Ca6As3O2 (I4/mmm), neutral Ca interstitial, 33-atom cell
functional: r²SCAN
largest host-atom relaxation distance: 0.491 angstrom

Rh1 S2 Te1 (R-3m, no. 166)
functional: SevenNet-l3i5 (machine-learned potential)
volume: 22 Å³ per atom